DFT results

- gamma-GeTe (Pnma), +2% biaxial strain in the (001) plane: r2SCAN+rVV10 lattice constant a 12.28 Å, lattice constant b 4.265 Å, lattice constant c 4.263 Å, density 5.956 g/cm³, mean distance to the nearest neighbour 2.805 Å, shortest distance from Te to its first shell of neighbours 2.805 Å [experiment: unstrained GeTe (R3m): density 6.14 g/cm³]
- benitoite-type BaSi4O9: r²SCAN lattice constant a 6.511 Å, lattice constant c 9.376 Å, density 3.798 g/cm³, mean distance to the nearest neighbour 1.707 Å, mean distance from Ba to its 6 nearest neighbours 2.767 Å